We ran r2SCAN meta-GGA on Cr$_8$BC$_3$ in C2, No. 5 and found that its mean distance from B to its 10 nearest neighbours is 2.152 Å and its mean distance from C to its 10 nearest neighbours is 2.137 Å.